Relaxed structures from a DFT study of these cases:
- an As dangling bond (backed by one As, one Ga and one In) with added SH near the interface of Al2O3 on As-terminated In0.5Ga0.5As(001)
- an As dangling bond (backed by one As, one Ga and one In) near the interface of Al2O3 on As-terminated In0.5Ga0.5As(001)

They can include metastable forms and reference structures, such as a clean host or a free molecule. Learned potentials proposed many of the starting structures, and made any amorphous part.

A periodic cell (Al58As56Ga24H4In24O81S, charge -1, net moment 1 μB), relaxed in r2SCAN:
248
Lattice="11.849 0 0 0 11.7451 0 -0.5169 -0.4714 31.2563" pbc="T T T"
As 0.922 0.757 0.218
As 7.944 2.086 0.234
As 4.139 4.718 0.209
As 8.11 7.744 0.25
As 10.641 4.847 0.388
H 5.244 5.744 0.407
As 0.663 6.512 0.472
As 3.462 9.376 0.648
As 9.59 9.708 0.632
In 5.788 8.728 1.549
In 11.794 2.773 1.555
Ga 2.641 11.494 1.6
Ga 8.515 0.018 1.731
In 5.717 2.956 1.673
Ga 8.998 5.951 1.849
Ga 2.611 5.729 1.888
In 11.688 8.62 1.866
As 4.098 1.324 3.004
As 10.073 1.402 3.097
As 7.379 4.432 3.102
As 4.171 7.204 3.171
As 7.242 10.192 3.197
As 1.406 4.134 3.288
As 1.38 10.152 3.289
As 10.127 7.302 3.5
In 5.642 -0.066 4.63
Ga 8.678 2.847 4.563
Ga 2.837 2.742 4.664
In 5.703 5.732 4.679
Ga 2.793 8.659 4.658
In 11.574 11.637 4.656
In 11.705 5.66 4.766
Ga 8.638 8.768 4.75
As 1.406 1.314 6.111
As 7.307 1.382 6.061
As 4.155 4.22 6.149
As 10.006 4.246 6.144
As 1.436 7.21 6.148
As 7.268 7.249 6.145
As 4.107 10.17 6.127
As 10.02 10.199 6.183
Ga 8.651 -0.069 7.58
In 5.748 2.787 7.633
In 11.658 2.795 7.585
Ga 2.776 5.723 7.575
Ga 8.652 5.771 7.583
In 5.694 8.718 7.631
In 11.643 8.678 7.6
Ga 2.741 11.605 7.609
As 10.039 1.347 9.043
As 1.389 4.3 9.038
As 4.099 7.195 9.045
As 4.12 1.324 9.078
As 7.306 4.314 9.075
As 10.017 7.224 9.061
As 1.378 10.152 9.079
As 7.31 10.205 9.057
In 11.628 -0.107 10.54
Ga 2.757 2.838 10.498
Ga 8.701 2.837 10.492
In 11.604 5.731 10.523
Ga 2.724 8.632 10.518
Ga 8.658 8.728 10.531
In 5.735 -0.113 10.581
In 5.668 5.753 10.554
As 4.141 10.07 11.937
As 1.355 1.439 11.953
As 7.341 1.433 11.988
As 10.058 4.223 12.006
As 4.096 4.259 12.035
As 1.327 7.191 11.996
As 7.265 7.245 11.973
As 10.044 10.178 12.009
Ga 2.771 -0.112 13.233
Ga 8.736 0.001 13.445
Ga 8.624 5.712 13.35
In 5.767 2.858 13.542
Ga 2.641 5.685 13.472
In 11.605 8.672 13.507
In -0.182 2.843 13.601
In 5.677 8.645 13.553
As 1.375 10.333 14.72
As 4.103 1.264 14.752
As 9.896 7.137 14.824
As 7.328 10.303 14.801
As 3.955 7.133 14.918
As 7.32 4.418 15.02
As 10.091 1.382 15.101
As 1.364 4.291 15.165
Ga 8.618 8.766 16.208
Ga 2.764 8.939 16.195
In 5.62 -0.152 16.343
Ga 2.763 2.502 16.419
Ga 8.699 2.953 16.485
In 5.493 5.682 16.521
In 11.492 5.874 16.496
In -0.095 -0.144 16.573
As 0.544 8.194 17.35
As 6.502 7.971 17.496
H 8.467 0.309 17.711
As 4.65 3.389 17.709
As 10.465 9.566 17.71
As 2.115 0.558 17.804
As 7.352 1.338 17.772
As 4.6 9.665 17.788
As 10.037 4.489 18.252
S 2.679 6.738 18.611
H 3.881 7.293 18.863
Al 3.144 4.554 19.03
O 9.616 -0.288 19.762
O 1.495 4.46 19.756
O 6.92 5.907 19.827
Al -0.081 3.649 19.857
Al 6.937 7.845 19.9
O -0.014 1.869 19.952
Al 8.678 5.709 19.973
O 4.625 0.405 20.244
Al 1.569 0.989 20.151
Al 7.449 1.734 20.227
O 6.933 9.622 20.177
O 8.806 7.494 20.392
Al 10.396 1.009 20.515
O 9.136 2.308 20.507
Al 8.342 10.645 20.535
O 3.946 5.053 20.618
Al 4.442 2.023 20.706
O 6.094 2.817 20.687
Al 5.656 10.857 20.663
O 2.662 2.224 20.914
Al 5.541 5.73 20.915
O 7.166 0.155 21.009
Al 2.192 5.834 20.983
O 5.499 7.508 21.112
O 1.071 -0.241 21.269
O 11.175 3.808 21.574
O 8.787 4.957 21.602
O 0.433 6.354 21.57
O 2.704 7.47 21.569
Al 9.864 8.226 21.681
O -0.296 8.823 21.911
O 9.142 9.849 21.901
Al 9.355 3.304 21.993
O 4.74 10.048 22.025
Al 4.199 8.3 22.068
O 10.483 0.729 22.302
O 6.303 5.127 22.438
Al 1.115 7.779 22.447
Al 0.64 10.33 22.414
O 4.451 2.674 22.516
Al 6.176 3.322 22.45
O 2.022 4.707 22.451
O 7.794 2.538 22.617
Al 2.671 3.081 22.559
Al 0.244 4.942 22.592
Al 7.965 5.882 22.932
O 9.296 7.154 23.003
O 1.914 9.358 23.114
Al 9.739 10.863 23.224
O 1.219 2.417 23.342
Al 11.401 1.832 23.362
Al 4.794 10.981 23.597
O 10.082 2.977 23.668
O 5.89 0.736 23.771
O 4.162 7.731 23.779
O 11.407 10.736 23.848
O 8.464 0.018 24.014
Al 7.471 1.486 24.009
O 3.527 0.515 24.115
O 1.276 7.206 24.142
O 6.157 3.134 24.324
O -0.378 5.124 24.284
O 7.122 7.047 24.267
Al 4.623 1.962 24.405
O 8.346 4.845 24.39
O 6.136 9.992 24.379
O 3.232 3.282 24.642
Al 8.826 7.712 24.639
Al 2.603 8.524 24.594
O 9.058 9.434 24.554
Al 5.438 7.178 24.834
Al 9.985 4.277 24.878
O 3.77 9.971 24.872
Al 7.714 10.447 24.966
O -0.058 1.432 25.07
Al 6.714 4.618 25.101
Al 1.554 2.431 25.19
O 5.157 5.468 25.286
Al -0.122 -0.272 25.417
Al 0.879 5.93 25.356
Al 3.016 -0.289 25.671
O 7.925 1.66 25.805
Al 3.647 4.593 25.802
O 2.559 5.907 25.98
O 9.597 6.95 25.965
Al 5.315 9.853 26
O 1.358 10.748 25.962
O 1.008 3.777 26.204
O 2.446 1.315 26.284
O 4.948 1.966 26.258
O 9.892 3.451 26.437
O 5.353 8.098 26.355
O 2.253 8.441 26.35
O 10.314 0.006 26.491
Al 9.56 1.656 26.582
O 7.104 10.282 26.606
Al 6.571 2.319 26.741
O 6.849 4.081 26.753
O 0.341 6.643 26.925
O 4.41 11.118 26.893
Al 10.647 7.512 27.217
O 11.166 9.218 27.272
Al 1.152 9.552 27.356
Al 3.519 2.027 27.52
O 3.523 3.846 27.464
Al 2.186 6.98 27.482
Al 1.135 3.672 27.962
Al 10.621 10.789 27.991
Al 5.235 7.622 28.083
Al 9.715 3.706 28.278
Al 6.779 4.829 28.345
O 3.862 6.534 28.294
Al 7.677 10.032 28.268
O 9.397 1.93 28.359
O 6.908 2.014 28.414
O 6.61 6.563 28.432
O 8.366 8.475 28.399
O 0.456 11.111 28.392
O 1.842 2.131 28.602
O -0.474 4.112 28.661
O 1.717 5.281 28.718
O 1.778 8.433 28.681
O 9.052 11.111 28.73
Al 4.749 11.219 28.654
O 8.489 4.906 28.754
O 10.352 6.765 28.822
O 4.711 9.163 28.81
O 4.451 1.338 28.907
Al 3.639 4.886 28.981
O 6.542 11.183 29.031
Al 8.451 6.858 29.077
Al 8.02 0.817 29.197
O 5.444 4.091 29.222
O 2.968 11.038 29.188
Al 1.544 0.462 29.337
Al -0.06 5.745 29.311
Al 3.061 9.276 29.595
Al 5.683 2.346 29.687
H 9.493 9.436 30.459

A periodic cell (Al58As56Ga24H4In24O81S, charge -1, net moment 1 μB), relaxed in r2SCAN:
248
Lattice="11.849 0 0 0 11.7451 0 -0.5169 -0.4714 31.2563" pbc="T T T"
As 0.924 0.767 0.216
As 7.935 2.084 0.223
As 4.14 4.73 0.212
As 8.107 7.752 0.25
As 10.65 4.872 0.396
H 5.245 5.759 0.397
As 0.674 6.533 0.479
As 3.458 9.385 0.647
As 9.585 9.717 0.633
In 11.797 2.789 1.553
In 5.785 8.741 1.552
Ga 2.642 11.507 1.599
Ga 8.511 0.031 1.732
In 5.718 2.971 1.674
Ga 2.617 5.746 1.895
Ga 8.999 5.97 1.856
In 11.687 8.641 1.87
As 4.097 1.343 3.007
As 10.069 1.422 3.095
As 7.38 4.449 3.104
As 4.17 7.224 3.181
As 7.235 10.21 3.2
As 1.404 4.152 3.292
As 1.379 10.172 3.294
As 10.127 7.324 3.506
In 5.639 -0.044 4.637
Ga 8.678 2.868 4.568
Ga 2.835 2.763 4.669
In 5.705 5.751 4.684
Ga 2.789 8.68 4.668
In 11.573 11.663 4.658
In 11.705 5.683 4.773
Ga 8.635 8.792 4.755
As 1.401 1.341 6.118
As 7.301 1.409 6.069
As 4.101 10.197 6.137
As 4.15 4.247 6.154
As 10.002 4.272 6.151
As 1.43 7.236 6.161
As 7.263 7.275 6.151
As 10.014 10.231 6.185
Ga 2.734 -0.11 7.62
Ga 8.647 -0.039 7.59
In 5.742 2.818 7.642
In 11.656 2.825 7.595
Ga 2.773 5.75 7.588
Ga 8.647 5.8 7.591
In 5.687 8.744 7.641
In 11.634 8.714 7.607
As 4.11 1.361 9.09
As 10.032 1.382 9.055
As 1.384 4.33 9.052
As 7.297 4.349 9.086
As 4.092 7.225 9.061
As 10.004 7.263 9.067
As 1.363 10.19 9.09
As 7.302 10.236 9.065
Ga 2.75 2.872 10.524
Ga 8.696 2.877 10.502
In 11.604 5.782 10.522
Ga 2.706 8.665 10.525
Ga 8.642 8.761 10.546
In 5.727 -0.077 10.586
In 11.625 -0.061 10.562
In 5.664 5.787 10.576
As 4.12 10.111 11.931
As 1.346 1.482 11.99
As 7.333 1.468 11.993
As 10.052 4.284 12.002
As 1.312 7.235 12.015
As 7.249 7.289 12.003
As 10.034 10.214 12.019
As 4.083 4.304 12.061
Ga 2.752 -0.097 13.262
Ga 8.729 0.037 13.448
Ga 8.624 5.759 13.369
In 5.76 2.889 13.549
Ga 2.633 5.739 13.506
In 11.587 8.718 13.53
In -0.18 2.943 13.61
In 5.618 8.679 13.562
As 4.094 1.293 14.759
As 1.375 10.339 14.761
As 7.273 10.356 14.785
As 9.9 7.173 14.869
As 7.316 4.456 15.02
As 3.896 7.214 14.969
As 10.076 1.47 15.071
As 1.342 4.386 15.213
Ga 8.469 8.747 16.157
In 5.586 -0.125 16.376
Ga 2.776 2.58 16.408
Ga 2.606 8.921 16.384
In -0.036 0.042 16.497
Ga 8.704 3.012 16.497
In 5.455 5.705 16.48
In 11.55 6.066 16.62
As 10.459 9.687 17.36
As 6.466 7.97 17.517
H 8.49 0.33 17.7
As 4.698 3.406 17.68
As 2.144 0.62 17.801
As 7.368 1.358 17.755
As 0.508 8.292 17.825
As 4.602 9.693 17.849
As 10.064 4.51 18.239
S 2.769 6.693 18.566
H 3.993 7.188 18.832
Al 3.167 4.514 19.027
O 1.51 4.443 19.746
Al -0.072 3.628 19.843
O 6.94 5.884 19.828
O 9.678 11.356 19.753
O -0.012 1.846 19.942
Al 6.955 7.81 19.908
Al 8.701 5.682 19.969
Al 1.578 0.985 20.157
Al 7.444 1.718 20.205
O 6.956 9.578 20.18
O 4.614 0.388 20.253
O 8.833 7.472 20.377
Al 10.411 0.953 20.495
O 9.145 2.251 20.493
Al 8.353 10.613 20.528
O 3.957 5.017 20.621
Al 5.642 10.809 20.599
Al 4.444 1.995 20.739
O 6.092 2.796 20.686
O 2.668 2.215 20.929
Al 5.553 5.697 20.91
O 7.168 0.126 20.951
Al 2.203 5.801 20.976
O 5.509 7.474 21.108
O 1.075 -0.255 21.262
O 2.71 7.442 21.547
O 11.183 3.782 21.56
O 8.799 4.922 21.595
O 0.44 6.328 21.557
Al 9.869 8.2 21.685
O -0.294 8.802 21.905
O 9.137 9.819 21.907
Al 9.368 3.263 21.974
O 4.748 10.019 22.002
Al 4.205 8.274 22.051
O 10.487 0.693 22.291
O 6.315 5.098 22.435
Al 1.123 7.757 22.424
Al 0.645 10.309 22.403
O 4.463 2.652 22.527
Al 6.19 3.296 22.451
O 2.026 4.687 22.45
O 7.804 2.506 22.605
Al 2.679 3.066 22.582
Al 0.247 4.917 22.58
Al 7.977 5.844 22.926
O 9.292 7.126 22.999
O 1.925 9.337 23.091
Al 9.744 10.832 23.222
O 1.218 2.392 23.341
Al 11.405 1.796 23.353
Al 4.804 10.955 23.573
O 10.091 2.946 23.654
O 5.902 0.712 23.763
O 4.163 7.706 23.765
O 11.414 10.708 23.843
O 8.473 -0.008 24.011
Al 7.482 1.462 24.005
O 3.537 0.491 24.102
O 1.278 7.193 24.124
O 6.173 3.11 24.323
O -0.374 5.102 24.273
O 7.123 7.005 24.273
Al 4.633 1.936 24.401
O 8.357 4.814 24.384
O 6.141 9.965 24.366
O 3.23 3.258 24.63
Al 8.823 7.682 24.638
Al 2.606 8.504 24.578
O 9.06 9.404 24.553
Al 5.434 7.151 24.826
Al 9.994 4.244 24.867
O 3.774 9.948 24.856
Al 7.717 10.42 24.959
O -0.06 1.402 25.064
Al 6.72 4.606 25.094
Al 1.548 2.403 25.188
O 5.152 5.441 25.276
Al 0.877 5.925 25.336
Al -0.121 -0.302 25.414
Al 3.023 -0.313 25.658
O 7.931 1.637 25.8
Al 3.642 4.569 25.793
O 2.552 5.882 25.967
O 9.595 6.925 25.965
Al 5.317 9.829 25.986
O 1.363 10.726 25.955
O 1.003 3.742 26.204
O 2.451 1.289 26.273
O 4.951 1.948 26.25
O 5.351 8.074 26.346
O 2.256 8.418 26.337
O 9.898 3.425 26.429
O 10.315 -0.02 26.487
Al 9.564 1.631 26.578
O 7.104 10.257 26.597
Al 6.575 2.304 26.728
O 6.853 4.067 26.747
O 0.341 6.629 26.906
O 4.413 11.093 26.881
Al 10.649 7.489 27.213
O 11.169 9.196 27.266
Al 1.156 9.53 27.347
Al 3.517 2.007 27.512
O 3.522 3.826 27.456
Al 2.182 6.958 27.47
Al 1.128 3.65 27.959
Al 10.622 10.765 27.988
Al 5.231 7.601 28.074
Al 9.713 3.686 28.267
Al 6.778 4.811 28.341
O 3.859 6.512 28.281
Al 7.678 10.011 28.26
O 9.397 1.91 28.354
O 6.908 1.995 28.402
O 6.609 6.546 28.431
O 8.371 8.456 28.393
O 0.456 11.089 28.389
O 1.843 2.111 28.594
Al 4.75 11.199 28.643
O 11.37 4.088 28.665
O 1.71 5.26 28.714
O 1.782 8.413 28.671
O 9.051 11.092 28.724
O 8.489 4.886 28.751
O 10.356 6.743 28.819
O 4.711 9.141 28.804
O 4.451 1.317 28.897
Al 3.636 4.866 28.973
O 6.543 11.164 29.022
Al 8.453 6.84 29.075
Al 8.019 0.799 29.188
O 5.441 4.071 29.215
O 2.968 11.019 29.176
Al 1.545 0.444 29.329
Al -0.067 5.717 29.327
Al 3.06 9.259 29.588
Al 5.684 2.325 29.674
H 9.488 9.447 30.459

A periodic cell (Al58As56Ga24H4In24O81S), relaxed in r2SCAN:
248
Lattice="11.849 0 0 0 11.7451 0 -0.5169 -0.4714 31.2563" pbc="T T T"
As 0.927 0.739 0.234
As 7.951 2.08 0.245
As 4.142 4.699 0.211
As 8.124 7.733 0.262
As 10.65 4.833 0.391
H 5.247 5.726 0.406
As 0.67 6.499 0.471
As 9.609 9.695 0.635
As 3.484 9.368 0.658
In 5.812 8.716 1.548
In 11.804 2.762 1.558
Ga 2.658 11.482 1.605
Ga 8.531 0.004 1.731
In 5.73 2.942 1.677
Ga 2.622 5.715 1.887
Ga 9.015 5.934 1.855
In 11.707 8.605 1.867
As 4.12 1.307 3.007
As 10.092 1.383 3.098
As 7.398 4.414 3.104
As 4.195 7.185 3.163
As 7.269 10.171 3.201
As 1.426 4.114 3.287
As 1.403 10.131 3.29
As 10.151 7.284 3.502
Ga 8.701 2.827 4.557
Ga 2.824 8.638 4.647
In 11.598 11.617 4.649
In 5.671 11.661 4.623
Ga 2.862 2.723 4.66
In 5.727 5.717 4.673
In 11.73 5.641 4.76
Ga 8.668 8.748 4.752
As 1.44 1.286 6.107
As 7.341 1.356 6.058
As 4.188 4.198 6.145
As 10.037 4.221 6.138
As 1.476 7.182 6.136
As 7.304 7.221 6.144
As 4.143 10.144 6.118
As 10.059 10.174 6.186
Ga 8.69 -0.091 7.57
In 5.788 2.766 7.619
In 11.693 2.769 7.568
Ga 2.813 5.701 7.564
Ga 8.691 5.742 7.574
In 11.694 8.649 7.585
In 5.736 8.698 7.617
Ga 2.782 11.576 7.595
As 10.08 1.322 9.038
As 1.43 4.268 9.023
As 4.148 7.17 9.034
As 10.072 7.19 9.047
As 7.358 10.177 9.049
As 4.17 1.289 9.064
As 7.353 4.279 9.073
As 1.435 10.114 9.073
In -0.174 -0.147 10.506
Ga 2.803 2.803 10.462
Ga 8.745 2.805 10.49
In 5.716 5.727 10.532
In 11.646 5.686 10.507
Ga 2.797 8.609 10.51
Ga 8.722 8.7 10.498
In 5.792 -0.134 10.566
As 1.404 1.397 11.917
As 7.339 7.213 11.937
As 4.222 10.044 11.947
As 7.401 1.391 12.001
As 4.151 4.211 12
As 10.107 4.183 12.013
As 1.388 7.15 11.965
As 10.089 10.158 11.997
Ga 2.838 -0.118 13.196
Ga 8.671 5.689 13.333
Ga 2.699 5.633 13.413
In -0.176 8.644 13.44
Ga 8.801 -0.03 13.467
In 5.82 2.833 13.52
In 5.833 8.65 13.531
In -0.152 2.745 13.573
As 4.159 1.242 14.748
As 1.437 10.313 14.676
As 4.096 7.069 14.801
As 9.953 7.136 14.8
As 7.474 10.26 14.888
As 7.383 4.381 15.009
As 1.422 4.201 15.089
As 10.163 1.306 15.161
Ga 2.987 8.929 15.947
In 5.69 -0.163 16.325
In 11.45 5.662 16.346
Ga 8.814 8.737 16.33
Ga 2.791 2.466 16.396
Ga 8.733 2.907 16.49
In 5.596 5.7 16.488
In 0.007 11.492 16.621
As 0.821 7.931 17.016
As 6.587 7.966 17.491
As 4.545 3.543 17.722
As 4.643 9.601 17.709
H 8.413 0.338 17.792
As 2.186 0.546 17.832
As 7.316 1.382 17.812
As 10.808 9.355 17.886
As 10.019 4.491 18.258
H 3.153 7.976 18.719
S 2.115 7.079 18.754
Al 3.007 4.77 18.931
O 9.632 11.435 19.714
O 1.443 4.551 19.759
O 6.882 5.943 19.819
O -0.031 1.887 19.934
Al -0.108 3.669 19.866
Al 6.915 7.886 19.91
Al 8.637 5.738 19.972
Al 1.544 0.998 20.153
O 6.91 9.668 20.166
O 4.628 0.42 20.253
Al 7.418 1.786 20.279
O 8.776 7.519 20.393
Al 10.382 1.006 20.494
O 9.127 2.316 20.494
O 3.839 5.298 20.467
Al 8.339 10.673 20.521
Al 4.398 2.033 20.714
O 6.035 2.858 20.676
Al 5.668 10.899 20.724
O 2.621 2.231 20.933
Al 5.488 5.798 20.883
O 7.181 0.186 21.029
Al 2.131 5.847 21.088
O 5.477 7.567 21.117
O 1.037 -0.239 21.258
O 11.147 3.829 21.575
O 8.741 4.968 21.592
O 0.402 6.359 21.65
O 2.667 7.494 21.613
Al 9.835 8.242 21.689
O -0.326 8.837 21.936
O 9.118 9.868 21.889
Al 9.33 3.318 21.984
O 4.721 10.075 22.048
Al 4.174 8.329 22.097
O 10.447 0.736 22.285
Al 6.132 3.359 22.444
O 6.235 5.162 22.403
Al 0.612 10.351 22.428
O 4.414 2.704 22.508
O 1.998 4.683 22.475
Al 1.072 7.803 22.505
O 7.748 2.549 22.573
Al 2.63 3.049 22.603
Al 0.207 4.925 22.636
Al 7.916 5.901 22.928
O 9.258 7.165 22.999
O 1.877 9.38 23.147
Al 9.703 10.865 23.231
Al 11.345 1.815 23.389
O 1.162 2.407 23.367
Al 4.769 11 23.624
O 10.039 2.987 23.663
O 5.86 0.76 23.754
O 4.136 7.746 23.798
O 11.378 10.774 23.852
O 8.437 0.039 24.011
Al 7.442 1.509 23.997
O 3.501 0.531 24.127
O 1.245 7.222 24.186
O 6.133 3.153 24.307
O 11.442 5.121 24.315
O 7.091 7.061 24.264
Al 4.601 1.975 24.419
O 8.305 4.854 24.38
O 6.116 10.024 24.399
O 9.031 9.452 24.54
O 3.196 3.283 24.641
Al 8.799 7.726 24.639
Al 2.578 8.541 24.627
Al 5.411 7.182 24.849
Al 9.941 4.286 24.887
O 3.748 9.984 24.887
Al 7.697 10.472 24.984
O -0.119 1.445 25.107
Al 6.686 4.62 25.119
Al 1.509 2.434 25.217
O 5.13 5.47 25.291
Al -0.156 -0.271 25.442
Al 0.85 5.932 25.393
Al 2.991 -0.28 25.688
O 7.9 1.674 25.797
Al 3.615 4.595 25.812
O 2.537 5.915 25.997
O 9.581 6.966 25.959
Al 5.301 9.864 26.02
O 1.333 10.752 25.968
O 0.988 3.79 26.221
O 2.419 1.323 26.296
O 4.931 1.98 26.259
O 9.861 3.459 26.441
O 5.338 8.105 26.365
O 2.24 8.453 26.381
O 10.27 -0.008 26.501
Al 9.541 1.659 26.582
O 7.093 10.289 26.622
Al 6.554 2.317 26.76
O 6.83 4.081 26.762
O 4.394 11.135 26.901
O 0.316 6.649 26.957
Al 10.616 7.523 27.232
O 11.147 9.224 27.285
Al 1.132 9.561 27.38
Al 3.498 2.031 27.535
O 3.504 3.848 27.47
Al 2.17 6.986 27.509
Al 1.121 3.678 27.981
Al 10.598 10.792 28.01
Al 5.221 7.627 28.094
Al 9.699 3.706 28.288
O 3.849 6.539 28.306
Al 7.662 10.032 28.287
O 9.383 1.929 28.359
O 6.894 2.013 28.428
Al 6.766 4.833 28.356
O 6.596 6.567 28.441
O 8.355 8.475 28.399
O 0.435 11.123 28.397
O 1.827 2.135 28.615
O 11.359 4.119 28.663
O 1.706 5.286 28.728
O 1.757 8.438 28.705
Al 4.734 11.224 28.666
O 8.473 4.905 28.763
O 10.328 6.77 28.833
O 4.697 9.171 28.809
O 9.035 11.109 28.757
O 4.437 1.342 28.915
Al 3.629 4.888 28.991
O 6.525 11.185 29.043
Al 8.435 6.861 29.092
Al 8.007 0.817 29.211
O 5.43 4.091 29.224
O 2.95 11.039 29.191
Al -0.076 5.755 29.307
Al 1.529 0.465 29.351
Al 3.049 9.278 29.607
Al 5.668 2.349 29.702
H 9.513 9.414 30.46
